compound, case, theory, remark, result
dissociation step *HCOOH → *HCO + *OH on O/Mo(110) with 10.7 O atoms per nm² already on the surface, 1.12 nm² of surface per periodic cell, harmonic transition-state theory on rev-vdW-DF2, "this method missed its lab check on clean surfaces' barriers; the layer has a lower arrangement that the search missed; the barrier may be far too high, as the path may not begin at the reactant's lowest pose; counts from the reactant's rearranged layer; the top may be too high, as its layer is in a higher form than the reactant's", "lg(k_rev/s⁻¹) at 300 °C, site-normalised, unit coverages -8.0"
the reaction CH2OH* → CHOH* + H* on Si-terminated tetragonal MoSi2(112), -, harmonic transition-state theory on rev-vdW-DF2, "this method missed its lab check on barriers; the surface itself rearranges; the barrier may be too low, as DFT didn't follow the whole path", "lg(k_rev/s⁻¹) at 300 °C, site-normalised, unit coverages 2.8"
the reaction CHF3* → CF3* + H* on Rh(111), -, harmonic transition-state theory on RPBE//rev-vdW-DF2, -, "lg(k_rev/s⁻¹) at 300 °C, site-normalised, unit coverages 3.5; log10 of the fraction of gas-phase collisions with the surface that lead to reaction at 300 °C -13.7"
H loss from BH2N(C(CH3)(NCH3))(CH3)* to give BHN(C(CH3)(NCH3))(CH3)* + H* on the Ru(10-15) facet, -, harmonic transition-state theory on optB88-vdW//rev-vdW-DF2, the same calculation in rev-vdW-DF2 missed its lab check on barriers; a bond is so stretched that an adsorbate may be little more than its pieces, "lg(k_rev/s⁻¹) at 300 °C, site-normalised, unit coverages 7.5"
the reaction SiFI3* → SiI3* + F* on Si-terminated C49-TiSi2(021) (axes a < c < b), -, harmonic transition-state theory on optB88-vdW//rev-vdW-DF2, "the same calculation in rev-vdW-DF2 missed its lab check on barriers; the surface itself rearranges; an adsorbate has partly split; the path may rise further; only an estimate, as no saddle converged", "lg(k_rev/s⁻¹) at 300 °C, site-normalised, unit coverages 4.8"
the reaction NH3* + O* → NH2* + OH* on Mo/N-terminated β-Mo2N(001), -, harmonic transition-state theory on r2SCAN+rVV10//rev-vdW-DF2, the same calculation in rev-vdW-DF2 missed its lab check on barriers, "lg(k_rev/s⁻¹) at 300 °C, site-normalised, unit coverages 12.7"